Simulation summary

Formula & Case & Method & Remark & log10 k$_{fwd}$ (s⁻¹) at 200 °C & log10 k$_{fwd}$ (s⁻¹) at 300 °C & log10 k$_{fwd}$ (s⁻¹) at 400 °C \\
\hline
splitting of surface-bound ScI$_3$ into surface-bound ScI$_2$ and I on the Al/Sc-terminated (111) face of Al$_3$Sc already carrying 16.4 adsorbed aluminum atoms per square nanometer & surface cell area 1.16 nm² & harmonic transition-state theory on RPBE//rev-vdW-DF2 & the surface itself rearranges; the barrier may be too high, as the path starts above the reactants' lowest state; the saddle has no imaginary mode on a rigid slab; the saddle is mainly another motion than the bond's breaking; may be too fast, as any rise to the separated fragments isn't counted & 4.6 & 6.0 & 6.9 \\
the reaction SiH(CH3)3* → SiH(CH3)2* + CH3* on Mo(110) precovered with 10.7 F per nm² & 1.12 nm² cell & harmonic transition-state theory on RPBE//rev-vdW-DF2 & the layer rearranges into a higher form than its reference, and a lower one may exist; the layer has a lower arrangement that the search missed; only an estimate, as no saddle converged; may be too fast, as any rise to the separated fragments isn't counted & -9.5 & -5.8 & -3.1 \\